| formula | symmetry | system | method | result |
|---|---|---|---|---|
| Ba2Cu2Cd2Te5 | P1 | at p = 0.5 GPa | DFT-r2SCAN | volume 31.4 Å³/atom |
| Ca4Au2Se | P21/m | - | MACE-MPA-0 (machine-learned potential) | formation energy -0.82 eV/atom |
| Ti3Te | Pm-3n | +1% uniaxial strain along [001] | PET-MAD-S 1.6 (machine-learned potential) | energy relative to the unstrained cell 1.010 meV/atom; uniaxial stress, positive in tension 1.851 GPa |
| Pd2NiSn | P4/nmm | - | vdW-DF-C09 | formation energy -0.34 eV/atom |